With r2SCAN, we obtain for TaHf3C4 in Pm-3m, No. 221 a dimensionless electron–phonon coupling λ_el-ph of 0.428 and a 300 K electron mean free path of 9.759 nm.